Computed values

## a-InGaZnO₄ (cooling rate 270 K/ps), O atom (bonded to 2 In, 1 Ga and 2 Zn; to 2 In, 1 Ga and 1 Zn without the defect; 3.22 Å from the defect) at interstitial H (charge -1; as H on metal; nearest metals Zn at 1.6 Å, Zn at 1.8 Å, In at 2.7 Å, Zn at 3.2 Å and Zn at 3.6 Å)
HSE06 on r²SCAN geometries results
remark: such values missed their lab check; a learned potential made the glass; the structure isn't a minimum in HSE06; usually not the lowest form at this charge
¹⁷O QCC (C_Q): 2.64 MHz

## amorphous SiO₂ with 4.1 OH/nm², reaction O-H* + HfCl4 → O-HfCl3* + HCl at a full inhibitor layer of trimethoxy(propyl)silane (bound by Si(nPr)(OMe)3 + H* → SiC5H13O2* + CH4O; 2.8 per nm²), less one molecule per cell,, surface cell area 1.45 nm²
HSE06-D3(BJ)//r²SCAN+rVV10 results
remark: not checked against measurements; one patch of a glass that a learned potential made; the slab has a lower form
reaction energy with the products still adsorbed, referenced to the separated reactants: -1.28 eV

## Mn at the (10-11)[1-210] symmetric tilt grain boundary in hcp Ru, substituting for Ru, 7.6 solute atoms per nm²
DFT (PBEsol) results
remark: the functionals differ on the solute's moment
magnetic moment of the Mn solute: 1.03 Bohr magnetons

## oxygen at the Σ5 (210)[001] symmetric tilt grain boundary in bcc molybdenum, energetically preferred site, 0.89 nm² of boundary area per solute atom
r2SCAN meta-GGA results
smallest O-Mo spacing around the O solute: 2.02 Å
O solute charge from Bader analysis: -1.25 e
atomic volume of the O solute (Voronoi): 11.7 Å^3

## an O vacancy near the interface of amorphous HfO2 on amorphous InGa3Zn2O8, 1.7 Å into the amorphous InGa3Zn2O8 from interface 2, at a site bonded to 2 Ga + 1 In + 1 Zn
TASK results
remark: one site in one model; a nearby site is lower; a lower state of another sort isn't counted; includes a wider rearrangement of the stack; not converged with the cell's size; a lower structure may be missing; the same calculation in HSE06 missed its lab check
effective correlation energy U for defect charge q = +1: -1.87 eV

## In-Ga-Zn oxide (amorphous, 5:1:6 metal atomic ratio), H atom (neighbours Ga at 1.78 Å (which has 4 O); nearest O at 1.94 and 2.50 Å) at interstitial H (charge 0; as H on metal; nearest metals Ga at 1.8 Å, Zn at 2.6 Å, Zn at 2.7 Å, Ga at 2.7 Å and In at 3.1 Å)
r2SCAN meta-GGA results
remark: a learned potential made the glass; this form is never the stable one in HSE06
s-orbital spin population in the atom's PAW sphere: 0.231 electrons

## dissociation of adsorbed SiClI into adsorbed SiCl and an adsorbed I atom on Si-terminated MnP-type RhSi(011) (axes b < a < c)
RPBE//rev-vdW-DF2 results
Ea from the adsorbed reactant: 0.29 eV

## reaction Si₃Cl₈(g) → SiCl₃SiClSiCl₃(g) + Cl(g), parent molecule: octachlorotrisilane
ωB97M-V//ωB97X-D3(BJ) results
remark: not checked against measurements
energy required to break the bond at T = 0 K: 4.53 eV

## SiF4 adsorbed on fluorinated monoclinic ZrO2(-111), with 18.0 F per nm², coverage 0.75 per nm², intact
r²SCAN+rVV10 results
remark: not checked against measurements; the surface is metastable, as it has a lower form
ΔE_ads (negative means binding): -0.47 eV

## the reaction COOH* → CO* + OH* on Si-terminated tetragonal MoSi2(112)
RPBE//rev-vdW-DF2 results
Ea from the adsorbed reactant: 0.49 eV

## h-BN (P63/mmc), F on N's site, in the growth that favours it most, with chemical potentials relative to the elements of -4.03 eV for F and -2.81 eV for N
r²SCAN+rVV10 with HSE06 band edges results
remark: an unsure finite-size correction; not checked against measurements
formation energy in the +2 charge state with the Fermi level at the valence band maximum: 1.07 eV
formation energy in the -2 charge state with the Fermi level at the valence band maximum: 15.27 eV

## clean (110)-oriented NiAl surface, C atom (bonded to 2 H and 2 C) of intact adsorbed EtCOOH, surface coverage 1.08 nm⁻²
r²SCAN ΔSCF on r²SCAN+rVV10 geometries results
remark: its lab check passed, but had no case like this; the hole is probably overscreened in this small cell; a charge-transfer final state, so the main line may lie higher
C 1s core-electron binding energy (CEBE) from EF on a scale anchored to one measured line: 286.40 eV

## HBr on the AlN(0001) surface with 3/4 ML NH₂ and 1/4 ML NH₃ on the top Al atoms, coverage 1.00 per nm², reacted: split into Br (unbound) and H (on N), 1 Br-H bond opened
RPBE-D3//r²SCAN+rVV10 results
remark: not checked against measurements; the slab has an unscreened polarization field; other products may be lower
E_ads for reactive adsorption from the gas phase (negative if exothermic): -1.30 eV

## amorphous In-Ga-Zn oxide (In:Ga:Zn = 1:3:6), O atom (bonded to 1 In, 1 Ga and 2 Zn; 3.09 Å from the defect) at an O vacancy (charge 0; the missing O was bonded to 1 Ga and 2 Zn; nearest metals Zn at 1.6 Å, Ga at 1.6 Å, Zn at 2.2 Å, Zn at 2.6 Å and Ga at 3.3 Å)
LAK on r²SCAN geometries results
remark: such values missed their lab check; a learned potential made the glass
¹⁷O QCC (C_Q): -2.44 MHz

## Rh–Re pair (neutral atoms, isolated), lowest electronic state found, unrestricted calculation
scalar-relativistic PBE0 results
remark: unlike r2SCAN's
difference between the numbers of majority- and minority-spin electrons at 1.8 Å: 2

## rutile germania, aluminum at the germanium position, charge 0, spin 1/2, about Cs symmetry, nucleus: O with 3 Ge at 1.86 to 1.92 Å, 2.65 Å from the atom with the most spin, mean of 2 alike
r²SCAN on HSE06 geometries results
nuclear quadrupole coupling constant of ¹⁷O: 7.26 MHz
N↑ − N↓ in the atom's Voronoi cell: 0.027 electrons

## cuprite (copper(I) oxide), carbon at the copper position
HSE06 + a hydrogenic model with r²SCAN's band mass results
remark: spin-orbit coupling matters here, and is left out
charge-state transition level (0/+1) referenced to the VBM: 1.88 eV
charge-state transition level (0/+1) under the CBM: 0.15 eV

## bare Cu(111), H2O adsorbed on a full inhibitor layer of acetic acid (bound by AcOH → C2H3O2* + ½ H2; 6.7 per nm²), 1.48 nm² cell, gas at 10 Pa
transition-state theory on rev-vdW-DF2//r²SCAN+rVV10 results
remark: r2SCAN+rVV10 missed its lab check on layers' densities and losses; includes a rearrangement of the surface
log10 of the equilibrium fractional coverage of the molecular (non-dissociated) precursor state at 250 °C, ignoring its reactions: -10.7

## individual W adatom at the Rh(111) B-step with triangular microfacets
RPBE results
remark: the adatom is metastable, as it's lower once it enters or rearranges the surface
relative energy of the lower-edge step site (terrace = 0): -0.928 eV

## SiHCl₃* ⟶ SiHCl₂* + Cl* at the Si-terminated (011) facet of IrSi (lattice constants b < a < c)
r²SCAN+rVV10//rev-vdW-DF2 results
remark: not checked against measurements
reaction energy with each species adsorbed separately: -2.07 eV

## gas-phase reaction TeMe(CF3) → TeMe + CF3
a collision-limit estimate on CCSD(T)//PBE0-D3(BJ) results
remark: not checked against measurements; spin-orbit coupling is treated only roughly
log10 of an upper bound on the high-pressure rate constant in s⁻¹ at 200 °C: -6.0
log10 of an upper bound on the high-pressure rate constant in s⁻¹ at 300 °C: -1.8
log10 of an upper bound on the high-pressure rate constant in s⁻¹ at 400 °C: 1.1

## HCN* → CH* + N* on the Si-terminated Mo₃Si(110) surface
rev-vdW-DF2 results
remark: this method missed its lab check
Ea from the adsorbed reactant: 0.89 eV
Ea,app (from the gas-phase reactant): -0.66 eV

## gas-phase SiH₂Cl₂ activation by Rh(acac) leading to the oxidative addition product RhH(SiHCl₂)(acac), acac: acetylacetonate
ωB97X-D3(BJ) results
remark: a ground state's spin is unsure; the bond is only partly broken in the product
S(products) − S(reactants) at 298 K and 1 bar: -188.5 J/(mol K)
zero-point energy correction to the reaction enthalpy: 6.2 kJ/mol

## Σ21 (4-21)[11-2] symmetric tilt grain boundary in CsCl-type RhAl
RPBE results
remark: not checked against measurements
separation work: 2.46 J/m2

## bare (010) surface of NiSi (space group Pnma, b < a and b < c), Mo atom (bonded to 6 F) of intact adsorbed MoF6, surface coverage 0.89 nm⁻²
PBEsol ΔSCF on r²SCAN+rVV10 geometries results
remark: not checked against measurements; the thin slab distorts; the surface is metastable, as it has a lower form; partly dissociated, with a bond stretched by over 18%; at best metastable, as a reacted form is lower; about the mean of a spin-split line; less sure for a transition metal in a compound
Mo 3d5/2 binding energy shift relative to Mo bonded to 6 F in gas-phase MoF₆, with the work function of the adsorbate-free surface added: -8.45 eV

## am-HfO₂ with 6.7 F per nm² of surface, reaction Hf* + 4 F* + 3 Al(CH3)3(g) → Hf vacancy + HfF(CH3)3(g) + 3 AlF(CH3)2(g) at a top Hf atom (originally bonded to 5 F and 1 O), 1.19 nm² supercell
r²SCAN+rVV10 results
remark: this method missed its lab check on which materials etch; one patch of a glass that a learned potential made; the surface is metastable, as it has a lower form
total reaction energy per atom removed: 5.04 eV

## amorphous Si₃N₄ film surface with NH₂ and NH site densities of 4.3 and 4.3 nm⁻², respectively, (cyclopentadienyl)tris(dimethylamido)hafnium adsorbed on a full inhibitor layer of benzenethiol (bound by PhSH + NH2* → C6H5S* + NH3; 3.4 per nm²), less one molecule per cell,, A = 1.16 nm², P = 10 Pa
transition-state theory on HSE06-D3(BJ)//r²SCAN+rVV10 results
remark: not checked against measurements; one patch of a glass that a learned potential made; the slab has a lower form; with estimated vibrations
log10 of the equilibrium fractional coverage of the molecular (non-dissociated) precursor state at 250 °C, ignoring its reactions: -7.3

## an isolated pair of neutral Ru and Ir atoms, lowest electronic state found, head-on collision, by centre-of-mass energy
scalar-relativistic ωB97M-V results
remark: not checked against measurements; lacks spin-orbit coupling, which matters here
distance of closest approach at 1 eV: 1.763 Å
distance of closest approach at 3 eV: 1.692 Å
distance of closest approach at 10 eV: 1.557 Å
distance of closest approach at 30 eV: 1.388 Å
distance of closest approach at 100 eV: 1.170 Å

## CsCl-type LuPd (Pm-3m), averaged over orientations, single crystal with fully diffuse surfaces
PBEsol + a Boltzmann size-effect model results
remark: not checked against measurements; its bulk resistivity comes from a calculation that missed its lab check; the phonons aren't converged
thin-film resistivity at 295 K and 5 nm thickness: 16.3 μΩ-cm
thin-film resistivity at 295 K and 10 nm thickness: 12.1 μΩ-cm
thin-film resistivity at 295 K and 20 nm thickness: 9.90 μΩ-cm
thin-film resistivity at 295 K and 50 nm thickness: 8.64 μΩ-cm

## bare Si(100), with buckled dimers (p(2×2)) versus amorphous Si3N4 with 4.3 NH2 and 4.3 NH per nm², initial uptake of BCl3 with no inhibitor, precursor gas at 10 Pa
transition-state theory on optB88-vdW//r²SCAN+rVV10 (no better than guessing on published processes) results
remark: r2SCAN+rVV10 missed its lab check on sticking probabilities; first steps on ideal surfaces, not a film's selectivity; one patch of a glass that a learned potential made; the slab has a lower form; this approach missed its lab check on selectivity; uptake on bare Si may be too high
log10 R_uptake(bare Si) − log10 R_uptake(Si₃N₄) at 400 °C: -0.2

## second transition state in the aqueous cleavage of the Si-O bond of Si(OSiH3)2(CH3)-OSiH3 (a cluster model of a low-k organosilicate) by HF, 3 further explicit waters, etchant at 1 mol/L, associative path; at this point: Si-O breaks and H transfer
B3LYP-D4/C-PCM results
distance between the central Si and the leaving O: 1.878 Å
modulus of the imaginary frequency ωi: 466 cm⁻¹

## aqueous cleavage of the Si-H bond of Si-H on the dimer of a nine-atom cage cut from Si(100) and capped with H (a cluster model of silicon) by HF, explicit solvation by 3 extra waters, 1 molar etchant, direct channel, not via an adduct
r²SCAN-D4/SMD//B3LYP-D4 results
remark: this method missed its lab check
ΔG(separated reactants → reactant complex) at 25 °C: 28.3 kJ/mol
G(TS) − ΣG(isolated reactants) at 25 °C for Si–F formation and Si–H scission with transfer of 3 H: 103.4 kJ/mol
relative free energy of the product complex (PC) at 25 °C, with the sum of the isolated reactants set to zero: -18.2 kJ/mol